Computed values

cubic MnAl in Pm3̄m, #221, tetrahedral spin order
functional: r2SCAN meta-GGA
electronic DOS in a window of about ±0.4 eV centered on the Fermi energy: 0.465 states/eV per atom
maximum local spin moment: 3.269 μB
experimental value: MnAl (τ, P4/mmm): ordered moment 1.94 μB (for Mn)

Co2Ag2CuRh in C2/m
functional: DFT (PBEsol)
electronic DOS in a window of about ±0.4 eV centered on the Fermi energy: 0.975 states/eV per atom
spin polarization near E_F: -60.06 %
maximum local spin moment: 1.844 μB